First-principles data

the gas-phase dissociative ionization e⁻ + GeHCl2 → GeCl2⁺ + H + 2 e⁻ by B2GP-PLYP-D3(BJ)//ωB97X-D3(BJ) (remark: not checked against measurements) => Eth (thermochemical, 0 K) 11.32 eV
electron-impact cracking of W(CO)4(NH3) gas to W(CO)3(NH3)⁺ + CO + 2e⁻ by r2SCAN-D4//ωB97X-D3(BJ) (remark: not checked against measurements) => Eth (thermochemical, 0 K) 9.41 eV
gas-phase dissociative electron attachment e⁻ + SiMeCl → SiCl + CH3⁻ by r2SCAN-D4//ωB97X-D3(BJ) (remark: not checked against measurements) => Eth (thermochemical, 0 K) 3.02 eV
gas-phase dissociative electron attachment e⁻ + PbMe2 → PbMe⁻ + CH3 by PBE0-D3(BJ)//ωB97X-D3(BJ) (remark: not checked against measurements) => Eth (thermochemical, 0 K) 1.16 eV
gas-phase ion-pair formation e⁻ + ZnH(OtBu) → ZnH⁻ + OtBu⁺ (rearranged) + e⁻ by PBE0-D3(BJ)//ωB97X-D3(BJ) (remark: not checked against measurements) => Eth (thermochemical, 0 K) 8.76 eV
gas-phase ion-pair formation e⁻ + Ag(PMe3) → Ag⁻ + PMe3⁺ + e⁻ by ωB97M-V//ωB97X-D3(BJ) (remark: not checked against measurements) => Eth (thermochemical, 0 K) 7.17 eV
gas-phase dissociative ionization e⁻ + InCl3(NHMe2) → InCl2(NHMe2)⁺ + Cl + 2 e⁻ by r2SCAN-D4//ωB97X-D3(BJ) (remark: not checked against measurements) => Eth (thermochemical, 0 K) 10.85 eV
the gas-phase dissociative electron attachment e⁻ + IrO2(OH)2 → IrO2(OH)⁻ + OH by B2GP-PLYP-D3(BJ)//ωB97X-D3(BJ) (remark: not checked against measurements) => Eth (thermochemical, 0 K) -0.61 eV